First-principles data

the reaction SiH3Cl* → SiH2Cl* + H* on Ni/Si-terminated NiSi(111) precovered with 6.9 Cl per nm² (1.16 nm² cell) was studied in harmonic transition-state theory on rev-vdW-DF2 (remark: this method missed its lab check on clean surfaces' barriers; the layer rearranges into a higher form than its reference, and a lower one may exist), where its lg(k_rev/s⁻¹) at 300 °C, site-normalised, unit coverages equals 8.1.
Within PBEsol, He on an interstitial site at the 90° (edge) 1/2⟨111⟩ dislocation in cubic Ta (space group Im-3m) (slip vector 1/2⟨111⟩ on (110), line sense along ⟨112⟩, one defect per 8.0 Å of dislocation length) is found to have a bulk value of the shortest He bond length of 1.99 angstrom and a Löwdin charge of He in the bulk of 0.26 e.
Within LAK on r²SCAN geometries, crystalline InAs (F-43m) containing 6.25 Pb_In impurities per hundred In sites (1.1×10²¹ cm⁻³) (ordered doping with neutral centers, lattice parameters constrained to undoped r2SCAN+rVV10 values, excluding spin-orbit coupling) (remark: not checked against measurements; its carriers are neither clearly free nor bound) is found to have a host-core-aligned shift of the valence band maximum (VBM) with doping of -0.014 eV, a Bloch spectral weight of the VB edge of 99 %, a Pb contribution to the valence band maximum of 1.5 % and a valence band edge spin splitting (minority minus majority) of 0.037 eV.
An O atom (bonded to 4 In; to 3 In without the defect; 2.63 Å from the defect) at an O vacancy holding two H (charge +2; as one H on metal and a hydroxyl; the missing O was bonded to 3 In and 1 Zn; nearest metals In at 2.1 Å, In at 2.1 Å, In at 2.6 Å, Zn at 2.9 Å and In at 3.2 Å) in amorphous In-Zn oxide (In:Zn = 2:1) was studied in r2SCAN (remark: not checked against measurements; a learned potential made the glass; without the cell's charged background, about 0.2 eV higher per unit of positive charge; with the core hole its sign may differ), where its O 1s binding energy shift in the initial-state approximation, relative to the O mean in the pristine film equals 0.31 eV and its O 1s binding energy shift without final-state effects, relative to the same atom in the absence of the defect equals 0.30 eV.
Within r2SCAN, a Ga atom (bonded to 5 O; 2.82 Å from the defect) at an O vacancy with one H 2.9 Å away (charge -1; as H on metal; the missing O was bonded to 1 In and 2 Ga; the metals nearest to the vacant site are Ga at 1.4 Å, Ga at 1.6 Å, In at 2.2 Å, Ga at 2.8 Å and Ga at 3.5 Å) in amorphous In-Ga-Zn oxide (In:Ga:Zn = 2:3:1) (remark: not checked against measurements; a learned potential made the glass; metals trap two of the electrons, and in HSE06 such forms are almost never as stable as charge +1; without the cell's charged background, about 0.2 eV higher per unit of positive charge; with the core hole its sign may differ) is found to have a Ga 1s binding energy shift in the initial-state approximation, relative to the Ga mean in the pristine film of -0.14 eV and a Ga 1s binding energy shift without final-state effects, relative to the same atom in the absence of the defect of -0.16 eV.
Within HSE06, the point defect Ce_Zr in ordered Hf0.5Zr0.5O2 (space group P21) (atomically ordered alloy) (remark: less sure for a partly filled d or f shell; a charge may not be stable; the carriers may be the host's own; the host's gap may be too narrow; not checked against measurements) is found to have a (2-/-) CTL below the CBM of 0.11 eV.
Within r²SCAN+rVV10, C/O co-substituted wurtzite-type Al0.75Sc0.25N with anion fractions x_C = 2.08% and x_O = 2.08% (stress-free, single Al36Sc12CN46O special quasirandom structure, collective polarization reversal through the hexagonal-BN-like intermediate) (remark: this method missed its lab check; real films switch at far lower fields) is found to have a theoretical intrinsic coercivity from the steepest slope of the polarization-reversal path, forward of 16.2 MV/cm and an intrinsic coercive field from max. dE/dP along the path, backward switching of 15.8 MV/cm.
a single Co adatom on Cu(111) with Ag in a quarter of its top layer was studied in RPBE (remark: the same calculation in r2SCAN+rVV10 missed its lab check on metal adatoms; the added element's arrangement is assumed), where its adsorption energy relative to the free atom (negative = bound) equals -2.540 eV.